Computed values

When SnGe5Si (I-4) is calculated with r²SCAN, the density is 5.06 g/cm³, the energy above competing phases is 30 meV/atom and the cohesive energy is 3.87 eV/atom.